## dhcp Al (P6$_{3}$/mmc)
MACE-MPA-0 (machine-learned potential) results
bulk elastic modulus: 80 GPa
observed: Al (Fm-3m): bulk modulus 70 GPa

## MoSSe (P$\bar{6}$m2), uniaxial [11$\bar{2}$0] strain of +3%
rev-vdW-DF2 results
mean atomic volume: 19 Å³ per atom

## melonite (NiTe$_{2}$)
rev-vdW-DF2 results
cell parameter a: 3.863 Å
length of lattice vector c: 5.256 Å
mass density: 7.672 g/cm3
mean nearest-neighbour distance: 2.591 Å
observed: a = 3.861, c = 5.297 Å (CdI2 type), density 7.65 g/cm³ (CdI2 type, powder, pycnometric density, pycnometry)

## ordered WS$_{1.5}$Te$_{0.5}$ (Imm2)
optB88-vdW results
computed VBM–CBM gap: 0.4 eV

## TiSSe (P3m1)
PBE+D3(BJ) results
mass density: 4.576 g/cm3
mean nearest-neighbour distance: 2.467 Å
cell parameter a: 3.414 Å
length of lattice vector c: 17.13 Å
mean distance between the titanium site and the 6 closest atoms: 2.476 Å

## InGaZnO4 (R3m)
DFT-PBEsol results
mean atomic volume: 12 Å³ per atom

## ordered Ge$_{0.75}$Si$_{0.25}$ (P$\bar{6}$m2), [0001] axis strained by +2%, remaining dimensions unchanged
PBE0 results
computed VBM–CBM gap: 1.4 eV

## Ca$_{4}$PSbO (Cmcm), Amm2 configuration, 78% heteroatomic pairs
DFT-PBEsol results
orientationally averaged effective hole mass (harmonic average): 0.289 m_e
total-energy difference E − E(ordered I4mm): 16.50 meV atom⁻¹

## TaSiC$_{2}$ (P3m1)
DFT-PBE results
mean atomic volume: 12 Å³ per atom

## CoCu (P4/nmm)
DFT-PBEsol results
remark: without LO-TO splitting
highest-frequency Γ mode without LO–TO splitting: 279 1/cm

## Mg$_{2}$ZnO$_{3}$ (P$\bar{3}$m1), [1$\bar{1}$00] axis strained by +1.6%, remaining dimensions unchanged
DFT (r2SCAN) results
mean nearest-neighbour distance: 2.108 Å
minimum first-shell distance around Zn: 2.141 Å
maximum first-shell Zn–neighbour separation r$_{max}$: 2.160 Å

## BeSO$_{4}$ (F$\bar{4}$3m)
MACE-MPA-0 (machine-learned potential) results
E$_{f}$: -1.9 eV atom⁻¹
observed: BeSO4 (I-4): formation enthalpy -281 kcal/mol (298 K)

## ZrSi5N8 (R-3m)
DFT (LDA) results
remark: doubtful: it includes the strain energy of another functional's geometry
E$_{f}$: -1.2 eV atom⁻¹

## Zr4Ge3Sn (P3m1)
DFT (r2SCAN) results
DOS within ~0.2 eV of E$_{F}$: 0.554 states/eV per atom

## TiPtSiGe (Pmc2$_{1}$)
LAK results
DOS within ~0.2 eV of E$_{F}$: 0.489 states/eV per atom

## Al2FeBiO6 (R3)
hybrid DFT (HSE06) results
remark: not the ground state
maximum local spin moment: 4.037 Bohr magnetons

## CuNi$_{3}$ (I4/mmm), under 6 GPa
DFT-PBEsol results
DOS within ~0.2 eV of E$_{F}$: 1.203 states/eV per atom
mean magnitude of the group velocity on the Fermi surface: 2.192 10⁵ m/s
spin polarization around the Fermi energy: -66.12 %
maximum local spin moment: 0.551 Bohr magnetons

## Pt3Se4S2 (R3), +1% biaxial strain in the (0001) plane
PBE+D3(BJ) results
E$_{strain}$: 2.469 meV atom⁻¹
direction-averaged in-plane stress σ$_{ip}$ (positive for tension): 2.016 GPa

## ordered Sn$_{0.8}$Ge$_{0.2}$Se$_{2}$ (P$\bar{3}$m1)
r2SCAN+rVV10 results
computed lowest direct band-gap energy E$_{dir}$: 0.736 eV

## ordered PbS$_{0.5}$Se$_{0.5}$ (P4/mmm)
DFT (r2SCAN) results
remark: doubtful: it includes the strain energy of another functional's geometry
E$_{f}$: -0.7 eV atom⁻¹

## HfMoN2 (P-3m1)
DFT (LDA) results
remark: without LO-TO splitting
highest-frequency Γ mode without LO–TO splitting: 600 1/cm

## ordered Ga$_{0.875}$Al$_{0.125}$Sb (P$\bar{4}$m2)
DFT-PBEsol results
E$_{f}$: -0.1 eV atom⁻¹

## CoPt$_{3}$Al$_{6}$ (P3m1), ε$_{biax}$ = +2.4% in the (0001) plane
DFT-PBEsol results
DOS within ~0.2 eV of E$_{F}$: 0.345 states/eV per atom
E$_{strain}$: 15.55 meV atom⁻¹
direction-averaged in-plane stress σ$_{ip}$ (positive for tension): 6.460 GPa

## HfZrCN (P3m1), uniaxial [1$\bar{1}$00] strain of +2.4%
PET-OMat-S (machine-learned potential) results
E$_{strain}$: 8.486 meV atom⁻¹
uniaxial stress (+ tensile, − compressive): 9.009 GPa

## HgSiO$_{3}$ (R32)
r2SCAN+D3(BJ) results
remark: doubtful: it includes the strain energy of another functional's geometry
E$_{f}$: -1.6 eV atom⁻¹

## Ag$_{2}$CuSn (Pm)
SevenNet-0 (machine-learned potential) results
mean atomic volume: 18 Å³ per atom

## RuCo2Si6 (P-3m1), -1% biaxial strain in the (11-20) plane
DFT (LDA) results
remark: doubtful
E$_{strain}$: 2.320 meV atom⁻¹

## NaScTe$_{2}$ (I4/mcm)
MACE-MPA-0 (machine-learned potential) results
lowest zone-center optical phonon frequency (negative if imaginary): 28.25 1/cm

## TaCo$_{2}$ (Fd$\bar{3}$m)
DFT (r2SCAN) results
remark: doubtful
lowest zone-center optical phonon frequency (negative if imaginary): 124.4 1/cm

## LuTaO$_{4}$ (P$\bar{4}$m2), under 3 GPa
DFT-PBEsol results
remark: without LO-TO splitting
highest-frequency Γ mode without LO–TO splitting: 684 1/cm

## Sc3InGaN5 (I4mm), +0.5% uniaxial strain along [001]
SevenNet-0 (machine-learned potential) results
mean atomic volume: 11 Å³ per atom

## Eu$_{3}$Mg$_{3}$Sb$_{4}$ (I$\bar{4}$3d)
PBE+U results
cell parameter a: 10.61 Å